DFT results

Q: What does DFT-LDA give for ilmenite-type ZnTiO3 (R-3) (remark: doubtful: it includes the strain energy of another functional's geometry)?
A: The formation energy from the elements is -2.7 eV per atom.
Experiment gives ZnTiO3 (R-3) a formation enthalpy of -309.1 kcal/mol, or -2.681 eV/atom (298 K).